DFT results

C (Fd-3m), N on C's site next to N on C's site, charge +1, spin 1/2, about D3d symmetry, nucleus: C with 4 C at 1.53 to 1.54 Å, 2.92 Å from the atom with the most spin, mean of 6 alike; HSE06; isotropic ¹³C hyperfine coupling a: 0.43 MHz; axial ¹³C hyperfine coupling b (A∥ = a + 2b): 0.50 MHz; net spin on the atom (in its Voronoi cell): 0.000 electrons
4H-silicon carbide, interstitial Si, 4H polytype, charge +1, spin 1/2, about C1 symmetry, nucleus: C with 5 Si at 1.86 to 2.04 Å, 2.0 Å from the atom with the most spin; DD-PBE0 on HSE06 geometries (remark: this charge is never the stable one; probably depends on the cell's size; sensitive to the k-mesh; rough, as it's sensitive to the k-mesh); isotropic ¹³C hyperfine coupling a: 68.3 MHz; axial ¹³C hyperfine coupling b (A∥ = a + 2b): -0.98 MHz